Crystal & Case & Method & Remark & Result \\
\hline
TiN (100), bare & reaction Ru(EtCp)(dmpd) → Ru(EtCp)* + dmpd* (Ru(EtCp)(dmpd) = (2,4-dimethylpentadienyl)(ethylcyclopentadienyl)ruthenium) at a full inhibitor layer of butanal (bound by butanal → C4H7O* + ½ H2; 5.6 per nm²), less one molecule per cell,, 1.78 nm² cell, gas at 10 Pa & transition-state theory on r2SCAN+rVV10 & not checked against measurements; from a constrained structure, not a true saddle; with estimated vibrations & log10 of the pre-exponential factor for the reaction from the adsorbed state in s⁻¹ at 250 °C 13.6; log10(k/s⁻¹) from the adsorbed state at 250 °C -40.8 \\
a-HfO$_2$ slab with 6.7 surface OH per nm² & reaction InMe3 → InMe2* + Me* (InMe3 = trimethylindium), 1.19 nm² cell, gas at 10 Pa & transition-state theory on r2SCAN+rVV10 & this method missed its lab check on sticking probabilities; one patch of a glass that a learned potential made; the saddle may be that of another motion; with estimated vibrations & log10 of the pre-exponential factor for the reaction from the adsorbed state in s⁻¹ at 250 °C 12.5; log10(k/s⁻¹) from the adsorbed state at 250 °C 9.8 \\
amorphous TiO2 with 4.1 OH per nm² & reaction C5H13O2Si* + H2O → C5H14O3Si + H* at a full inhibitor layer of trimethoxy(propyl)silane (bound by Si(nPr)(OMe)3 + H* → SiC5H13O2* + CH4O; 2.0 per nm²), 1.46 nm² cell, gas at 10 Pa & transition-state theory on r2SCAN+rVV10 & this method missed its lab check on layers' densities and losses; one patch of a glass that a learned potential made; the reference surface relaxed to a lower form & log10 of the pre-exponential factor for the reaction from the adsorbed state in s⁻¹ at 250 °C 11.2; log10(k/s⁻¹) from the adsorbed state at 250 °C -4.3 \\
bare Cu(111) surface & reaction [C5H9O2]* + Hf(NMe2)4 → NMe2* + [C5H9O2]Hf(NMe2)3* (Hf(NMe2)4 = tetrakis(dimethylamido)hafnium) at a full inhibitor layer of pivalic acid (bound by tBuCOOH → C5H9O2* + ½ H2; 3.4 per nm²), 1.48 nm² cell, gas at 10 Pa & transition-state theory on r2SCAN+rVV10 & not checked against measurements; from a constrained structure, not a true saddle; with estimated vibrations & log10 of the pre-exponential factor for the reaction from the adsorbed state in s⁻¹ at 250 °C 9.9; log10(k/s⁻¹) from the adsorbed state at 250 °C -8.8 \\
amorphous SiO2 with 4.1 OH per nm² & reaction O-H* + Hf(NMe2)4 → O-Hf(NMe2)3* + HNMe2 (Hf(NMe2)4 = tetrakis(dimethylamido)hafnium) at a full inhibitor layer of CF3COOH (bound by CF3COOH + OH* → C2O2F3* + H2O; 3.4 per nm²), 1.45 nm² cell, gas at 10 Pa & transition-state theory on r2SCAN+rVV10 & not checked against measurements; from a constrained structure, not a true saddle; one patch of a glass that a learned potential made; the slab has a lower form; with estimated vibrations & log10 of the pre-exponential factor for the reaction from the adsorbed state in s⁻¹ at 250 °C 13.1; log10(k/s⁻¹) from the adsorbed state at 250 °C 7.6 \\
amorphous Si$_3$N$_4$ with surface densities of 4.3 NH$_2$ and 4.3 NH per nm² & reaction RuO4 → RuO4* (in which the surface's Si-N bond parts) at a full inhibitor layer of HCOOH (bound by HCOOH + NH2* → CHO2* + NH3; 4.3 per nm²), 1.16 nm² cell, gas at 10 Pa & transition-state theory on r2SCAN+rVV10 & not checked against measurements; from a constrained structure, not a true saddle; its edge-sharing tetrahedra may be unusually reactive; one patch of a glass that a learned potential made; other bonds change too; the slab has a lower form; with estimated vibrations & log10 of the pre-exponential factor for the reaction from the adsorbed state in s⁻¹ at 250 °C 12.3; log10(k/s⁻¹) from the adsorbed state at 250 °C -21.7 \\
a-Al$_2$O$_3$ slab with 7.2 surface OH per nm² & reaction [C4H7O2]* + MoCl5 → Cl* + [C4H7O2]MoCl4* at a full inhibitor layer of butanoic acid (bound by nPrCOOH + OH* → C4H7O2* + H2O; 4.5 per nm²), less one molecule per cell,, 1.11 nm² cell, gas at 10 Pa & transition-state theory on r2SCAN+rVV10 & not checked against measurements; an unconfirmed saddle; one patch of a glass that a learned potential made; the reference layer relaxed to a lower form; the slab has a lower form; with estimated vibrations & log10 of the pre-exponential factor for the reaction from the adsorbed state in s⁻¹ at 400 °C 13.2; log10(k/s⁻¹) from the adsorbed state at 400 °C -1.7 \\
bare W(110) surface & reaction WOCl4 → WOCl3* + Cl* at a full inhibitor layer of butanethiol (bound by BuSH → C4H9* + S* + ½ H2; 2.7 per nm²), less one molecule per cell,, 1.48 nm² cell, gas at 10 Pa & transition-state theory on r2SCAN+rVV10 & not checked against measurements; an unconfirmed saddle; with estimated vibrations & log10 of the pre-exponential factor for the reaction from the adsorbed state in s⁻¹ at 400 °C 13.2; log10(k/s⁻¹) from the adsorbed state at 400 °C 12.3 \\